{"formula": "reaction Nb(CH3O)5(g) + 8 SiH2I2(g) → NbSi2(s) + 5 SiI3OCH3(g) + SiH3I(g) + 13/2 H2(g)", "xc": "ωB97M-V with measured sublimation enthalpies and rev-vdW-DF2's formation energy of the solid", "remark": "this method missed its lab check", "reaction enthalpy at 298 K [eV]": -4.45}
{"formula": "reaction IrCp(CO)2(g) + 23/2 N2O(g) → Ir(s) + 5 CO2(g) + 2 CO(g) + H2(g) + 23/2 N2(g) + 3/2 H2O(g)", "xc": "ωB97M-V with measured sublimation enthalpies", "remark": "this method missed its lab check", "reaction enthalpy at 298 K [eV]": -34.91}
{"formula": "reaction Ru(CH2CHCHCH2)(PhEt)(g) + 8 H2O(g) → Ru(s) + PhEt(g) + 4 CO2(g) + 11 H2(g)", "case": "PhEt: ethylbenzene", "xc": "ωB97M-V with measured sublimation enthalpies", "remark": "this method missed its lab check", "reaction enthalpy at 298 K [eV]": 1.72}
{"formula": "reaction Mo(CH2CHCH2)Cp(CO)2(g) + 1/8 (CH3)3CNH2(g) → Mo(s) + 11/4 CH3CCH(g) + 1/8 CH3CN(g) + 2 CO(g)", "xc": "ωB97M-V with measured sublimation enthalpies", "remark": "this method missed its lab check", "reaction enthalpy at 298 K [eV]": 4.38}
{"formula": "TiSi2(s) formation via TiCl4(g) + 4 SiH2I2(g) → TiSi2(s) + 2 SiCl2(g) + 8 HI(g)", "xc": "ωB97M-V with measured sublimation enthalpies and rev-vdW-DF2's formation energy of the solid", "remark": "this method missed its lab check", "reaction enthalpy at 298 K [eV]": 6.45}
{"formula": "the reaction 3 RhCl(PF3)2(g) + 11 SiH3Cl(g) → Rh3Si4(s) + 6 PF3(g) + 7 SiCl2(g) + 33/2 H2(g)", "xc": "ωB97M(2) with measured sublimation enthalpies and rev-vdW-DF2's formation energy of the solid", "remark": "the same calculation in ωB97M-V missed its lab check", "reaction enthalpy at 298 K [eV]": 1.70}
{"formula": "reaction Rh(C2H4)2Cp(g) + 49/2 H2O2(g) → Rh(s) + 9 CO2(g) + 31 H2O(g)", "xc": "CCSD(T) with measured sublimation enthalpies", "reaction enthalpy at 298 K [eV]": -82.47}
{"formula": "reaction 1/2 [CoCl2]2(g) + HCHO(g) → Co(s) + CO(g) + 2 HCl(g)", "xc": "ωB97M(2) with measured sublimation enthalpies", "remark": "the same calculation in ωB97M-V missed its lab check", "reaction enthalpy at 298 K [eV]": -0.16}
{"formula": "reaction 3 MoCl5(g) + SiCl4(g) + 19/2 H2(g) → Mo3Si(s) + 19 HCl(g)", "xc": "ωB97M-V with measured sublimation enthalpies and rev-vdW-DF2's formation energy of the solid", "remark": "this method missed its lab check", "reaction enthalpy at 298 K [eV]": -1.57}
{"formula": "reaction Ir(C2H4)2Cp(g) + 3/2 Al(CH3)2Cl(g) → IrAl(s) + 1/2 AlCl3(g) + CpH(g) + 2 C2H4(g) + 3/2 C2H2(g) + 5/2 H2(g)", "xc": "CCSD(T) with measured sublimation enthalpies and rev-vdW-DF2's formation energy of the solid", "reaction enthalpy at 298 K [eV]": 2.86}
{"formula": "reaction TiCpCl3(g) + 3/2 [AlCl3]2(g) + 9/2 H2(g) → TiAl(s) + AlCp(g) + AlCl3(g) + 9 HCl(g)", "xc": "CCSD(T) with measured sublimation enthalpies and rev-vdW-DF2's formation energy of the solid", "reaction enthalpy at 298 K [eV]": 12.73}
{"formula": "reaction TiCl4(g) + 3 Al(CH3)3(g) → Al3Ti(s) + 5/2 C2H6(g) + 4 CH3Cl(g)", "xc": "ωB97M-V with measured sublimation enthalpies and rev-vdW-DF2's formation energy of the solid", "remark": "this method missed its lab check", "reaction enthalpy at 298 K [eV]": 2.38}
{"formula": "reaction 31 Ni(Me-amd)2(g) + 12 SiH4(g) → Ni31Si12(s) + 62 CH3NC(CH3)NCH2(g) + 55 H2(g)", "case": "Me-amd: N,N'-dimethylacetamidinate", "xc": "CCSD(T) with measured sublimation enthalpies and rev-vdW-DF2's formation energy of the solid", "reaction enthalpy at 298 K [eV]": 33.03}
{"formula": "reaction 3 NiCp(NO)(g) + AlCl3(g) + 21/2 H2(g) → Ni3Al(s) + 3 CpH(g) + 3 HCl(g) + 3 NH3(g) + 3 H2O(g)", "xc": "ωB97M-V with measured sublimation enthalpies and rev-vdW-DF2's formation energy of the solid", "remark": "this method missed its lab check", "reaction enthalpy at 298 K [eV]": -12.37}
{"formula": "reaction 2 Ni(iPr-dad)2(g) + SiCl4(g) → Ni2Si(s) + 4 CH3CN(g) + 10 C2H4(g) + 4 HCN(g) + 2 H2(g) + 4 HCl(g)", "case": "iPr-dad: 1,4-diisopropyl-1,4-diazabutadiene", "xc": "ωB97M-V with measured sublimation enthalpies and rev-vdW-DF2's formation energy of the solid", "remark": "this method missed its lab check", "reaction enthalpy at 298 K [eV]": 15.44}
{"formula": "reaction Ru(CO)5(g) + 6 AlH3(N(CH3)3)(g) → RuAl6(s) + 6 N(CH3)3(g) + 5 CO(g) + 9 H2(g)", "xc": "CCSD(T) with measured sublimation enthalpies and rev-vdW-DF2's formation energy of the solid", "reaction enthalpy at 298 K [eV]": 0.31}